{"compound": "RbNiGeO4", "space_group": "P21/m", "method": "r²SCAN", "density [g/cm³]": 4.89, "cohesive energy [eV/atom]": 4.57}
{"compound": "Na2ZrBr6", "space_group": "P-31m, No. 162", "method": "r²SCAN", "density [g/cm³]": 3.75, "energy above competing phases [meV/atom]": 35, "cohesive energy [eV/atom]": 3.44}